Relaxed structures from a DFT study of interstitial H near the interface of HfO2 on In-terminated InAs(001)

They can include metastable forms and reference structures, such as a clean host or a free molecule. Learned potentials proposed many of the starting structures, and made any amorphous part.

A periodic cell (As40H3Hf42In48O95, charge +1), relaxed in HSE06:
228
Lattice="12.2171 0 0 0 12.2171 0 -0.5656 0.4822 28.2393" pbc="T T T"
O 0.946 0.741 0.048
In 12.101 2.758 0.278
In 5.931 3.287 0.252
In 8.626 6.898 0.416
In 9.315 11.9 0.461
In 2.884 0.085 0.794
In 2.756 6.551 0.792
As 10.664 7.97 1.636
As 1.229 4.641 1.746
As 7.397 4.914 1.737
As 7.37 10.794 1.791
As 10.398 1.62 1.851
As 4.573 1.692 1.944
As 4.538 8.045 1.884
As 1.306 10.688 2.069
In 11.904 6.232 3.227
In 2.904 3.243 3.285
In 8.879 3.292 3.281
In 9.023 9.293 3.267
In 5.982 0.117 3.441
In 12 0.141 3.395
In 5.902 6.344 3.382
In 2.906 9.277 3.538
As 1.355 1.716 4.829
As 10.447 4.737 4.841
As 7.46 1.727 4.896
As 4.351 4.793 4.86
As 1.271 7.681 4.852
As 7.485 7.834 4.867
As 10.441 10.845 4.886
As 4.429 10.863 4.983
In 12.029 3.223 6.348
In 12.006 9.289 6.346
In 2.839 0.193 6.398
In 8.959 0.17 6.42
In 5.873 3.242 6.37
In 2.803 6.245 6.427
In 8.947 6.272 6.386
In 5.963 9.318 6.447
As 4.334 1.739 7.924
As 10.522 1.689 7.896
As 7.382 4.781 7.9
As 4.37 7.786 7.906
As 10.481 7.788 7.91
As 1.337 10.811 7.874
As 1.263 4.756 7.965
As 7.469 10.849 7.988
In 8.973 3.261 9.333
In 5.849 0.167 9.398
In 2.858 9.305 9.435
In 12.013 12.312 9.386
In 2.807 3.246 9.471
In 5.857 6.282 9.463
In 11.979 6.319 9.496
In 8.988 9.27 9.495
As 7.427 1.742 10.8
As 1.246 1.673 10.918
As 4.277 4.835 11.018
As 10.381 4.804 10.962
As 1.307 7.85 11.036
As 7.398 7.767 11.028
As 10.627 10.718 10.987
As 4.391 10.814 10.957
In 8.941 12.311 12.154
In 5.96 3.31 12.319
In 11.894 3.212 12.379
In 2.796 12.349 12.366
In 2.74 6.338 12.629
In 8.9 6.279 12.61
In 5.917 9.326 12.559
In -0.046 9.352 12.759
As 4.46 1.675 13.657
As 10.198 1.707 13.747
As 7.643 10.86 13.858
As 1.174 4.628 14.024
As 7.301 4.699 14.149
As 10.53 7.684 14.176
As 4.259 7.954 14.158
As 1.483 11.06 14.233
In 5.944 12.368 15.126
In 3.021 3.166 15.179
In 11.797 0.429 15.3
In 8.492 2.724 15.504
In 11.469 5.587 15.548
In 5.506 6.086 15.48
In 9.284 9.555 15.55
In 3.222 9.733 15.907
O 11 10.8 16
O 3.871 4.875 16.051
O 9.96 4.235 16.188
O 5.125 10.809 16.23
O 2.612 1.714 16.534
O 6.661 1.664 16.46
O -0.221 2.013 16.779
H 8.213 9.318 16.876
H 8.183 5.814 17.129
O 9.364 1.751 17.215
O 1.498 9.257 17.252
O 11.755 5.396 17.714
O 5.594 6.255 17.665
O 8.288 6.561 17.724
O 10.862 8.334 17.656
Hf 11.846 10.12 17.706
Hf 10.661 3.253 17.837
O 4.097 9.037 17.81
Hf 1.4 1.699 17.986
Hf 3.846 5.199 18.068
Hf 5.663 10.352 18.178
O 0.737 11.941 18.237
Hf 5.824 1.782 18.297
O 4.63 3.27 18.269
O 4.893 12.252 18.518
O 2.232 3.882 18.564
Hf 10.229 6.742 18.624
O 10.086 10.932 18.586
O 7.499 11.429 18.561
O 2.328 6.53 18.671
Hf 9.04 0.532 18.827
O 6.958 8.916 18.947
Hf 2.461 8.694 18.951
O 9.691 4.632 19.148
O 0.065 3.106 19.189
Hf 6.743 6.872 19.236
O 7.524 2.063 19.308
Hf 0.761 5.158 19.438
O 2.535 1.208 19.633
O 0.446 9.631 19.631
O 10.006 2.159 19.663
Hf 8.645 9.977 19.722
O 2.886 10.554 19.727
O 8.974 7.789 19.871
O 4.337 4.996 20.046
O 11.762 6.874 20
O 7.204 5.118 20.136
O 4.812 7.615 20.149
Hf 3.381 3.158 20.277
O 5.3 10.377 20.252
Hf 1.235 11.544 20.321
O 4.981 1.859 20.441
Hf 8.444 3.534 20.358
Hf 4.234 12.076 20.477
O 11.734 12.541 20.568
O 9.027 11.86 20.737
O 2.132 4.968 20.97
O 1.938 7.919 20.973
Hf 11.543 2.387 21.097
O 10.265 9.54 21.202
Hf 0.013 8.482 21.28
O -0.273 4.527 21.391
Hf 3.526 6.51 21.36
O 6.969 7.332 21.562
Hf 5.688 8.923 21.57
O 1.306 2.547 21.739
O 7.713 9.791 21.708
O 2.642 12.178 21.804
O 5.826 12.333 21.893
O 9.736 3.25 21.999
O 6.97 3.308 22.049
O 8.931 5.861 22.041
Hf 8.947 7.976 22.021
O 0.423 10.446 22.144
Hf 10.597 11.526 22.08
O 3.741 2.955 22.302
Hf 6.962 5.322 22.417
O 5.065 5.696 22.506
Hf 5.504 1.955 22.59
O 11.221 1.187 22.706
O 10.921 7.485 22.654
O 4.182 8.155 22.7
Hf 10.597 5.098 22.825
Hf 1.459 4.488 22.867
Hf 2.324 1.46 23.216
Hf 7.181 11.441 23.193
O 2.785 5.903 23.255
O 5.638 10.12 23.289
O 9.064 12.28 23.397
O 0.125 5.635 23.822
Hf 9.863 1.954 23.991
O 8.648 8.071 23.977
O 10.862 10.633 24.036
O 4.091 1.048 24.055
O 6.715 1.084 24.078
O 11.113 3.524 24.136
O 1.032 0.426 24.347
O 1.867 3.164 24.296
O 6.876 5.341 24.401
Hf 4.539 6.145 24.429
Hf 0.733 10.604 24.39
Hf 4.27 9.263 24.556
O 9.866 5.75 24.686
O 0.417 8.596 24.709
O 2.757 10.592 24.718
Hf 10.626 7.841 24.814
O 8.418 3.033 24.903
O 5.784 7.827 25.015
O 7.798 10.55 24.978
O 3.218 7.64 25.25
O 4.148 4.519 25.368
O 10.665 0.954 25.528
Hf 11.621 4.817 25.72
Hf 7.5 8.585 25.716
Hf 9.65 11.213 25.683
Hf 8.304 4.87 25.931
Hf 7.03 1.834 25.958
O 9.734 9.14 26.048
Hf 3.918 12.25 26
Hf 1.375 7.38 26.122
O 5.035 10.421 26.072
O 1.411 5.347 26.169
O 11.571 6.824 26.249
Hf 0.375 1.016 26.303
Hf 2.569 3.667 26.277
O 0.223 11.119 26.324
O 2.448 1.461 26.441
O 0.292 3.135 26.588
O 8.122 6.767 26.622
O 8.251 0.502 26.654
O 5.304 1.244 26.655
O 6.944 3.633 26.997
O 10.069 4.358 26.974
H 2.896 6.724 27.439
O 6.928 8.896 27.649
O 10.106 11.181 27.693
O 1.019 8.462 27.761
O 3.513 11.518 27.862
O 3.437 4.065 27.95
In -0.387 10.025 28.207
In 5.192 10.112 28.223

A periodic cell (As40H3Hf42In48O95, net moment 1 μB), relaxed in HSE06:
228
Lattice="12.2171 0 0 0 12.2171 0 -0.5656 0.4822 28.2393" pbc="T T T"
O 0.872 0.731 0.056
In 5.898 3.287 0.235
In 12.038 2.749 0.261
In 8.613 6.881 0.423
In 9.306 11.886 0.455
In 2.864 0.116 0.737
In 2.737 6.537 0.786
As 10.65 7.978 1.62
As 1.2 4.633 1.73
As 7.37 4.91 1.733
As 7.358 10.793 1.787
As 10.366 1.613 1.859
As 4.557 1.693 1.93
As 4.517 8.035 1.881
As 1.305 10.712 2.046
In 11.899 6.249 3.199
In 2.894 3.254 3.259
In 8.858 3.303 3.272
In 9.019 9.304 3.256
In 5.975 0.126 3.42
In 12 0.151 3.381
In 5.892 6.352 3.378
In 2.893 9.295 3.515
As 1.351 1.737 4.812
As 4.337 4.802 4.848
As 10.436 4.767 4.808
As 1.261 7.698 4.829
As 7.44 1.743 4.881
As 7.481 7.85 4.853
As 10.436 10.862 4.874
As 4.422 10.879 4.958
In 12.037 3.279 6.307
In 12.009 9.311 6.328
In 2.848 0.221 6.372
In 8.955 0.199 6.397
In 5.87 3.267 6.361
In 2.799 6.274 6.405
In 8.952 6.298 6.368
In 5.964 9.35 6.42
As 10.511 1.766 7.832
As 1.35 10.836 7.839
As 4.333 1.766 7.911
As 7.386 4.816 7.878
As 4.369 7.822 7.87
As 10.485 7.814 7.896
As 1.267 4.793 7.952
As 7.461 10.884 7.962
In 12.027 0.186 9.278
In 8.985 3.313 9.319
In 5.856 0.204 9.391
In 5.857 6.325 9.427
In 2.879 9.344 9.415
In 2.822 3.29 9.46
In 11.999 6.37 9.492
In 8.982 9.305 9.463
As 7.431 1.799 10.775
As 1.261 1.693 10.871
As 10.615 10.854 10.851
As 10.415 4.835 10.957
As 4.303 4.878 10.99
As 7.385 7.81 10.997
As 1.34 7.9 11.024
As 4.403 10.85 10.951
In 8.951 12.38 12.13
In 5.997 3.379 12.318
In 11.924 3.213 12.362
In 2.821 12.411 12.359
In 8.866 6.281 12.564
In 2.793 6.384 12.625
In 5.92 9.359 12.571
In 0.015 9.602 12.576
As 4.482 1.739 13.641
As 10.229 1.72 13.752
As 10.364 8.15 13.789
As 7.613 10.968 13.841
As 1.27 4.599 13.957
As 7.365 4.698 14.159
As 4.301 7.965 14.183
As 1.516 11.124 14.228
H 11.189 7.268 14.762
In 5.888 12.406 15.135
In 3.061 3.176 15.227
In 11.818 0.458 15.34
In 5.582 6.082 15.501
In 9.267 9.744 15.542
In 8.508 2.655 15.555
In 11.518 5.314 15.605
In 3.214 9.717 15.951
O 3.902 4.904 16.07
O 11.037 10.847 16.065
O 5.12 10.826 16.23
O 9.968 4.04 16.255
O 6.68 1.698 16.454
O 2.707 1.721 16.596
O -0.134 2.014 16.8
H 8.268 9.257 16.85
O 9.45 1.579 17.217
O 1.565 9.27 17.301
O 5.612 6.311 17.648
O 10.949 8.28 17.607
O 8.431 6.483 17.679
Hf -0.313 10.05 17.731
O 11.767 5.226 17.785
O 4.115 9.038 17.806
Hf 10.687 3.147 17.919
Hf 1.462 1.67 18.042
Hf 3.848 5.287 18.081
Hf 5.667 10.34 18.188
Hf 5.835 1.81 18.302
O 4.694 3.358 18.325
O 0.779 11.936 18.323
Hf 10.24 6.666 18.504
O 7.53 11.348 18.533
O 4.917 12.274 18.504
O 2.272 3.904 18.573
O 10.106 10.83 18.645
O 2.275 6.523 18.711
Hf 9.07 0.438 18.838
Hf 7.078 6.766 19.007
O 6.905 8.849 18.977
Hf 2.564 8.66 19.084
O 9.724 4.538 19.211
O 7.558 2 19.27
O 0.118 3.006 19.262
Hf 0.759 5.111 19.488
O 2.63 1.302 19.682
O 10.008 2.071 19.691
O 0.458 9.579 19.672
Hf 8.619 9.908 19.743
O 2.891 10.574 19.762
O 9.009 7.737 19.87
O 11.742 6.815 19.994
O 7.214 5.039 20.105
O 4.349 5.127 20.051
Hf 3.493 3.213 20.234
O 4.306 7.912 20.201
O 5.331 10.436 20.242
O 5.066 1.877 20.428
Hf 8.445 3.466 20.361
Hf 1.194 11.456 20.403
Hf 4.223 12.111 20.464
O 11.709 12.482 20.616
O 8.979 11.792 20.774
O 2.15 4.857 21.02
Hf 11.525 2.332 21.147
O 1.815 7.828 21.119
Hf -0.081 8.381 21.271
O 10.2 9.488 21.258
O -0.296 4.503 21.418
Hf 3.442 6.496 21.43
O 6.856 7.277 21.479
Hf 5.595 8.884 21.509
O 7.65 9.722 21.707
O 2.621 12.15 21.819
O 1.194 2.488 21.884
O 5.782 12.322 21.918
O 9.712 3.205 22.022
Hf 8.858 7.916 22.027
O 6.956 3.265 22.055
O 8.859 5.821 22.067
Hf 10.553 11.468 22.11
O 0.373 10.408 22.179
O 3.718 2.863 22.275
Hf 6.878 5.285 22.345
O 4.973 5.583 22.53
Hf 5.497 1.932 22.613
O 11.152 1.122 22.74
O 10.843 7.413 22.667
Hf 10.547 5.067 22.829
O 4.215 8.032 22.792
Hf 1.408 4.433 22.907
Hf 2.314 1.421 23.235
O 5.565 10.082 23.239
Hf 7.133 11.382 23.175
O 2.708 5.87 23.325
O 9.016 12.215 23.449
O 0.069 5.599 23.847
Hf 9.816 1.919 24.007
O 8.591 8.038 23.985
O 4.078 1.025 24.108
O 6.692 1.04 24.096
O 10.828 10.588 24.073
O 11.072 3.487 24.153
O 1.892 3.134 24.34
O 6.852 5.329 24.358
Hf 4.5 6.134 24.438
Hf 0.709 10.572 24.396
O 1.01 12.618 24.371
Hf 4.25 9.235 24.572
O 9.819 5.72 24.696
O 0.368 8.569 24.721
O 2.729 10.559 24.72
Hf 10.577 7.814 24.817
O 8.368 3.003 24.912
O 7.726 10.508 24.977
O 5.741 7.799 25.076
O 3.172 7.637 25.276
O 4.119 4.529 25.427
O 10.624 0.921 25.546
Hf 11.571 4.796 25.731
Hf 7.465 8.554 25.736
Hf 9.584 11.18 25.667
Hf 8.242 4.854 25.896
Hf 6.986 1.803 25.965
Hf 3.891 12.226 26.014
Hf 1.333 7.359 26.125
O 9.672 9.11 26.053
O 5.015 10.411 26.075
O 1.361 5.329 26.197
Hf 0.329 0.989 26.31
Hf 2.529 3.661 26.306
O 11.518 6.806 26.259
O 0.23 11.097 26.345
O 2.415 1.427 26.518
O 0.258 3.114 26.589
O 8.079 6.735 26.638
O 8.207 0.473 26.66
O 5.27 1.22 26.691
O 6.89 3.619 26.986
O 10.02 4.325 26.979
H 2.876 6.708 27.438
O 6.909 8.884 27.673
O 10.079 11.161 27.678
O 0.987 8.441 27.768
O 3.498 11.482 27.882
O 3.387 4.062 27.99
In -0.399 10.026 28.201
In 5.174 10.099 28.23

A periodic cell (As40H3Hf42In48O95, charge -1), relaxed in HSE06:
228
Lattice="12.2171 0 0 0 12.2171 0 -0.5656 0.4822 28.2393" pbc="T T T"
O 0.905 0.752 0.04
In 5.915 3.3 0.225
In 12.063 2.77 0.251
In 8.626 6.899 0.403
In 9.318 11.903 0.439
In 2.878 0.121 0.742
In 2.754 6.548 0.766
As 10.666 7.984 1.607
As 1.221 4.646 1.72
As 7.39 4.922 1.716
As 10.386 1.626 1.84
As 7.373 10.805 1.771
As 4.574 1.703 1.92
As 4.534 8.044 1.861
As 1.316 10.714 2.037
In 11.915 6.254 3.199
In 9.032 9.308 3.247
In 2.907 3.258 3.26
In 8.875 3.31 3.266
In 5.988 0.133 3.417
In 12.01 0.156 3.375
In 5.908 6.358 3.367
In 2.907 9.294 3.508
As 1.365 1.734 4.804
As 4.356 4.807 4.836
As 10.456 4.764 4.804
As 1.281 7.698 4.824
As 7.498 7.85 4.842
As 7.461 1.744 4.871
As 4.437 10.877 4.947
As 10.45 10.863 4.862
In 12.046 3.261 6.319
In 12.02 9.308 6.329
In 2.858 0.211 6.374
In 8.972 0.196 6.401
In 5.887 3.266 6.357
In 2.819 6.269 6.411
In 8.973 6.301 6.37
In 5.976 9.344 6.419
As 10.537 1.733 7.85
As 1.363 10.825 7.838
As 4.351 1.755 7.896
As 1.277 4.784 7.939
As 7.414 4.803 7.865
As 4.392 7.814 7.871
As 10.499 7.817 7.896
As 7.48 10.873 7.952
In 9.014 3.307 9.328
In -0.171 12.362 9.327
In 5.873 0.191 9.387
In 2.822 3.264 9.45
In 5.904 6.323 9.428
In 2.879 9.32 9.425
In 12.016 6.362 9.498
In 8.997 9.307 9.487
As 7.457 1.773 10.766
As 1.264 1.689 10.886
As 10.42 4.841 10.949
As 4.321 4.862 10.936
As 4.414 10.839 10.935
As 10.634 10.812 10.913
As 7.439 7.783 11.01
As 1.35 7.883 11.026
In 8.977 12.379 12.167
In 5.988 3.354 12.274
In -0.234 3.298 12.388
In 2.82 12.383 12.356
In 5.941 9.334 12.539
In 2.751 6.266 12.598
In 9.006 6.357 12.649
In -0.096 9.418 12.687
As 4.48 1.727 13.63
As 10.233 1.792 13.758
As 7.663 10.894 13.835
As 1.159 4.716 14.047
As 7.365 4.689 14.078
As 10.685 7.743 14.144
As 4.283 7.946 14.117
As 1.487 11.092 14.201
In 2.987 3.231 15.119
In 5.913 12.363 15.069
In 11.811 0.485 15.316
In 5.579 6.071 15.421
In 8.407 2.604 15.518
In 9.386 9.57 15.452
In 0.685 6.909 15.916
In 3.228 9.717 15.898
O 3.922 4.899 16.049
O 11.065 10.857 16.048
O 5.131 10.822 16.205
O 6.675 1.652 16.434
O 2.693 1.792 16.546
O 9.402 4.149 16.584
O -0.148 2.105 16.782
H 8.947 4.994 16.794
H 8.362 9.329 16.831
O 9.514 1.583 17.163
O 1.587 9.334 17.316
O 5.659 6.313 17.612
O 8.503 6.434 17.639
O 11.053 8.304 17.615
Hf -0.293 10.145 17.729
O 11.737 5.27 17.798
O 4.128 9.056 17.79
Hf 10.703 3.226 17.895
Hf 1.472 1.743 17.997
Hf 3.881 5.306 18.039
Hf 5.682 10.354 18.151
Hf 5.844 1.823 18.277
O 4.714 3.379 18.31
O 0.783 11.993 18.297
Hf 10.324 6.691 18.506
O 7.546 11.377 18.514
O 4.927 12.288 18.481
O 2.289 3.929 18.551
O 10.128 10.865 18.635
O 2.293 6.553 18.688
Hf 9.091 0.48 18.778
O 6.925 8.862 18.932
Hf 7.124 6.783 18.958
Hf 2.586 8.7 19.076
O 7.581 2.038 19.223
O 0.132 3.056 19.253
O 9.78 4.6 19.297
Hf 0.765 5.133 19.453
O 2.631 1.326 19.65
O 10.036 2.122 19.629
O 0.479 9.641 19.676
Hf 8.63 9.95 19.711
O 9.023 7.771 19.83
O 2.911 10.612 19.752
O 4.361 5.151 20.024
O 11.782 6.861 20.003
O 7.227 5.071 20.075
Hf 3.508 3.243 20.208
O 4.327 7.938 20.185
O 5.356 10.455 20.218
Hf 8.464 3.5 20.339
O 5.08 1.897 20.405
Hf 1.222 11.524 20.374
Hf 4.248 12.132 20.439
O 11.719 12.521 20.591
O 8.999 11.835 20.746
O 2.166 4.882 21.001
Hf 11.537 2.369 21.122
O 1.845 7.875 21.107
O 10.218 9.521 21.237
Hf -0.049 8.438 21.266
O -0.276 4.531 21.413
Hf 3.455 6.519 21.402
O 6.877 7.306 21.456
Hf 5.613 8.907 21.489
O 7.668 9.754 21.681
O 2.649 12.191 21.8
O 1.205 2.513 21.867
O 5.806 12.347 21.894
O 9.724 3.223 22.002
O 6.967 3.297 22.03
O 8.873 5.851 22.049
Hf 8.879 7.947 21.994
Hf 10.566 11.503 22.08
O 0.394 10.461 22.169
O 3.735 2.89 22.252
Hf 6.893 5.317 22.32
O 4.987 5.612 22.506
Hf 5.513 1.957 22.588
O 10.859 7.448 22.646
O 11.169 1.153 22.719
Hf 10.561 5.096 22.808
O 4.233 8.057 22.776
Hf 1.42 4.465 22.883
Hf 7.154 11.407 23.148
Hf 2.333 1.454 23.218
O 5.583 10.11 23.219
O 2.72 5.903 23.302
O 9.034 12.242 23.429
O 0.081 5.63 23.832
Hf 9.836 1.945 23.987
O 8.606 8.07 23.956
O 4.099 1.055 24.088
O 6.71 1.067 24.072
O 11.084 3.518 24.136
O 10.841 10.613 24.054
O 1.907 3.167 24.319
O 6.866 5.356 24.332
O 1.027 0.431 24.352
Hf 4.512 6.166 24.412
Hf 0.722 10.604 24.373
Hf 4.266 9.265 24.551
O 9.831 5.75 24.675
O 0.386 8.597 24.695
O 2.745 10.589 24.698
Hf 10.592 7.842 24.789
O 8.383 3.028 24.889
O 7.743 10.536 24.956
O 5.757 7.827 25.055
O 3.187 7.667 25.256
O 4.129 4.563 25.404
O 10.642 0.947 25.527
Hf 9.601 11.205 25.646
Hf 11.581 4.824 25.714
Hf 7.482 8.58 25.713
Hf 7.003 1.826 25.942
Hf 8.255 4.879 25.875
O 9.684 9.134 26.03
Hf 3.905 12.255 25.995
Hf 1.346 7.386 26.104
O 5.029 10.436 26.058
O 1.371 5.355 26.183
O 11.531 6.836 26.236
Hf 0.351 1.014 26.294
Hf 2.544 3.688 26.286
O 0.244 11.123 26.326
O 2.433 1.46 26.484
O 8.224 0.499 26.641
O 0.268 3.139 26.571
O 8.09 6.758 26.615
O 5.289 1.242 26.672
O 6.903 3.641 26.962
O 10.03 4.354 26.958
H 2.889 6.73 27.414
O 6.926 8.906 27.65
O 1.003 8.462 27.747
O 10.093 11.18 27.658
O 3.509 11.507 27.86
O 3.408 4.081 27.968
In -0.387 10.044 28.185
In 5.187 10.119 28.213
